r2SCAN run on nickel silicide (Ni25Si9) [P-3, No. 147] finished: atomic volume = 11 Å3/atom
r²SCAN+rVV10 run on silver zinc gallium telluride (AgZnGaTe3) [P-4, No. 81] finished: density ρ = 5.88 g/cm^3, decomposition energy ΔEd (compound minus competing phases) = 16 meV atom⁻¹, cohesive energy per atom = 2.93 eV/atom
r²SCAN+rVV10 run on chromium titanium telluride (CrTiTe5) [P21/m, No. 11] finished: density ρ = 6.49 g/cm^3, decomposition energy ΔEd (compound minus competing phases) = 13 meV atom⁻¹, cohesive energy per atom = 3.53 eV/atom, electronic DOS g(EF) = 0.33 per eV per atom
r²SCAN+rVV10 run on cubic perovskite O3SiSr finished: elongation ratio of the Wulff shape = 1, flatness of the equilibrium crystal habit = 1, largest {hkl} Wulff area fraction = 100 %, weighted surface energy of the Wulff shape = 0.82 J m⁻², ΔEf (5 nm particle) = -3.025 eV/atom, sphericity of the Wulff shape = 0.95
learned potential, on a structure that it relaxed and DFT didn't run on As3Ga5Te3 [Pmm2, No. 25], (010) surface finished: MLIP adsorption energy of S (MLIP-relaxed structure, no DFT relaxation) = -0.81 eV
HSE06 run on FGdMoO4 [P21/c, No. 14] finished: computed bandgap = 5.3 eV
r2SCAN run on calcium ruthenium aluminum boride (CaRu2Al2B) [P4/mmm, No. 123], (001) surface finished: surface energy = 1.2 J m⁻²
r2SCAN run on yttrium zirconium nitride (Y5Zr3N8) [R-3m, No. 166], interstitial boron (remark: with one N atom pushed out of its site) finished: binding energy for single-B insertion = -3.45 eV, ΔV on adding one B atom = 16.7 Å³
r2SCAN run on hafnium nitride (Hf3N2) [Immm, No. 71], (130) surface finished: surface energy = 1.7 J m⁻²
r²SCAN+D4 run on 1T'-TaTe2 [C2/m] finished: sliding barrier ΔE_slide = 3.15 meV Å⁻², energy barrier for interlayer sliding at the more resistant gap if two exist = 3.15 meV Å⁻²
r2SCAN run on Mn-Pd-Al-Sn compound Mn2Pd4AlSn [P4/mmm, No. 123] finished: bulk modulus B0 = 146 GPa
the study of a defect (r²SCAN, against HSE06's band edges) run on Bi2O10Se3 [C2/c, No. 15], tellurium substituting for bismuth finished: defect formation energy at mid-gap under the most favorable growth conditions = 0.46 eV